Simulation summary

DFT-r2SCAN run on low-density amorphous InGaZnO₄ (5.24 g/cm³), O atom (bonded to 2 Ga and 1 Zn at 1.84 to 1.89 Å), defect-free, quenched sample 4 (remark: such values missed their lab check; a learned potential made the glass) finished: ¹⁷O quadrupolar coupling constant C_Q = 5.05 MHz, electric field gradient asymmetry parameter = 0.50